Calculated properties

Calculations on NMe3 adsorbed on bare CoSi2(111), ending in a Si-Co-Si trilayer (coverage 0.91 per nm², intact) with r²SCAN+rVV10 yield a net Bader charge on the adsorbate of -0.02 e and a work function change on adsorption of -1.36 eV.
With rev-vdW-DF2, we obtain for atomic H adsorbed on Ru(0001) precovered with 9.8 CO per nm² (1.02 nm² cell) a net Bader charge on the adsorbate of -0.23 e, a work function change on adsorption of -0.09 eV and a highest harmonic wavenumber of the adsorbate of 1167 cm-1.
With r²SCAN+rVV10, we obtain for C2H4 adsorbed on bare Rh(111) (coverage 1.01 per nm², intact) a net Bader charge on the adsorbate of -0.06 e and a work function change on adsorption of -0.49 eV.
With rev-vdW-DF2, we obtain for cyclo[CH2CH2CH2CHCHCH] adsorbed on Mo(110) a net Bader charge on the adsorbate of -0.93 e, a work function change on adsorption (one adsorbate per 1.12 nm²) of -0.75 eV and a highest harmonic wavenumber of the adsorbate of 2966 cm-1.
With r²SCAN+rVV10, we obtain for aniline adsorbed on TiN(111), with a full layer of NH in the places of the next N (1.08 intact molecules per nm²) (remark: an idealized termination) a net Bader charge on the adsorbate of 0.01 e and a work function change on adsorption of 0.40 eV.
With rev-vdW-DF2, we obtain for the I adatom on Si-terminated C54-TiSi<sub>2</sub>(111) with 8.8 preadsorbed Si atoms per nm² (in-plane cell area 1.36 nm²) a net Bader charge on the adsorbate of -0.41 e, a work function change on adsorption of 0.01 eV and a highest harmonic wavenumber of the adsorbate of 134 cm-1.
With rev-vdW-DF2, we obtain for Mo/N-terminated β-Mo<sub>2</sub>N(001) with adsorbed Mo(NH)(CO) a net Bader charge on the adsorbate of -1.04 e, a work function change on adsorption (one adsorbate per 1.08 nm²) of -0.17 eV and a highest harmonic wavenumber of the adsorbate of 3378 cm-1.
With r²SCAN+rVV10, we obtain for acetylacetone (enol) adsorbed on chlorinated monoclinic HfO2(-111), with 2.3 terminal Cl and 6.9 bridging Cl per nm² (0.76 intact molecules per nm²) a net Bader charge on the adsorbate of 0.00 e and a vacuum level shift on adsorption of -0.49 eV.
With rev-vdW-DF2, we obtain for adsorbed SiClN(CH<sub>3</sub>)<sub>2</sub> on Si-terminated TaSi<sub>2</sub>(10-12) a net Bader charge on the adsorbate of -0.67 e, a work function change on adsorption (one adsorbate per 1.53 nm²) of -0.40 eV and a highest harmonic wavenumber of the adsorbate of 3037 cm-1.
Calculations on CF on the (0001) face of low-quartz SiO<sub>2</sub> bearing 9.7 geminal silanol groups per nm² (0.70 intact molecules per nm²) with r²SCAN+rVV10 (remark: at best metastable, as a reacted form is lower in r2SCAN+rVV10) yield a net Bader charge on the adsorbate of -0.10 e, a vacuum level shift on adsorption of 0.28 eV and a magnitude of the adsorbate's Hirshfeld spin moment of 0.84 μB.
Calculations on HfCp2Cl2 adsorbed on hydroxylated anatase TiO2(001), with 4.7 terminal OH per nm² (0.78 intact molecules per nm²) with r²SCAN+rVV10 (remark: the real surface's reconstruction is left out) yield a net Bader charge on the adsorbate of 0.06 e and a vacuum level shift on adsorption of -0.16 eV.
Calculations on octafluorocyclobutane adsorbed on Si(111), with one H on each top Si atom (0.87 intact molecules per nm²) with r²SCAN+rVV10 yield a net Bader charge on the adsorbate of -0.04 e and a vacuum level shift on adsorption of -0.02 eV.